DFT results

TiRhCuSn (F-43m), Zr substituting for Ti, 1 in 8 by PET-MAD-S 1.6 (machine-learned potential) => substitution energy E_sub -0.34 eV
Au4In5Sn3 (I-42m), Hg substituting for In (site 3 of 3), 10% Hg by GGA-PBEsol => average DOS within approximately ±0.4 eV of the Fermi level 0.336 states/eV per atom
Ba2MgSO6 (Fm-3m), (110) surface, 8.2 Å film by r²SCAN => computed minimum direct energy gap 1.633 eV
Ti4TaRu3Al2 (#99) by PET-MAD-S 1.6 (machine-learned potential) (remark: doubtful: it relaxed to a cell whose proportions differ from the given one's by over 8%) => enthalpy of formation -0.54 eV per atom
Co2FeSi (#225), Ga_Fe, 1 out of 8 by HSE (remark: doubtful: it includes the strain energy of another functional's geometry) => substitution energy E_sub 1.04 eV
CrIrGa2(110) (#225), 6.4 Å slab by PET-OMat-S (machine-learned potential) => surface energy per unit area 1.05 J m-2
LaNi3Cu2 (#191), Co_Cu, 1 out of 12 by r²SCAN => substitution energy E_sub 0.54 eV
U4ReOsAl6 (#164) by GGA-PBEsol => average DOS within approximately ±0.4 eV of the Fermi level 1.622 states/eV per atom, spin polarization P close to the Fermi level 41.01 %, highest Γ-point phonon frequency of the simulation cell 483.7 cm⁻¹, maximum spin magnetic moment on a single atom 1.814 μ_B